First-principles data

At the DFT-r2SCAN level, orthorhombic lanthanum dititanate (space group Cmc21) shows a highest polar longitudinal frequency of 832 cm-1.